First-principles data

Formula & Space group & Theory & Result \\
\hline
BaPdPb intermetallic & P63/mmc & PBE & enthalpy of formation -0.50 eV per atom \\
Rb7Ni2F11 & I4/mmm & r²SCAN+U & calculated band gap 5.17 eV \\
MgAl3SiAs5 & C2221 & r2SCAN & crystallographic density D_x 3.66 g/cm3; E_compound − E_competing phases 15 meV atom⁻¹; atomization energy per atom 3.68 eV per atom \\
CoSiSe & P21/c & r2SCAN & volume 14.9 Å^3/atom \\